Computed values

Within r²SCAN+U, Ba2CuO3 in Cmcm is found to have a shear modulus of 40 GPa and a Young's modulus of 105 GPa.
Al2SeSi in I-42d was studied in r²SCAN+rVV10, where its shear modulus equals 36 GPa and its Young's modulus equals 91 GPa.
Ge2SiAs in R-3m was studied in r²SCAN+D4, where its shear modulus equals 35 GPa and its Young's modulus equals 83 GPa.
Cs2SnTe3 in P21/c was studied in r²SCAN+rVV10, where its shear modulus equals 5 GPa and its Young's modulus equals 13 GPa.
Within r²SCAN+D4, Pt5Te6 in R-3m is found to have a shear modulus of 31 GPa and a Young's modulus of 80 GPa.
Within DFT-r2SCAN, Al2MgN4Si in Pc is found to have a shear modulus of 121 GPa and a Young's modulus of 301 GPa.
Within r²SCAN+U, Co2Cu3GaO6 in P63/mcm is found to have a shear modulus of 70 GPa and a Young's modulus of 188 GPa.
Bi2InK3S6 in P-3m1 was studied in r²SCAN+rVV10, where its shear modulus equals 26 GPa and its Young's modulus equals 65 GPa.